First-principles data

Task: estimate the DFT (r2SCAN) result for vacancy-ordered double perovskite caesium hexachloroplatinate.
Answer: static dielectric constant 5.0

In experiments on unstrained SiO2 (quartz, P3121), the static permittivity is 4.6 (298 K, at 1 MHz).
Q: What does DFT (PBE) give for alpha-quartz SiO2 (space group P3221) (+3% uniaxial strain along [0001])?
A: The static dielectric constant is 4.6.

Q: What does DFT (PBEsol) give for ordered Ga0.5Al1.5O3 (space group R-3) (+2% biaxial strain in (0001), no Poisson relaxation)?
A: The static dielectric constant is 11.0.

Q: What does PBE+D3(BJ) give for WS2 (space group P63/mmc) (+1% uniaxial strain along [11-20])?
A: The static dielectric constant is 11.7.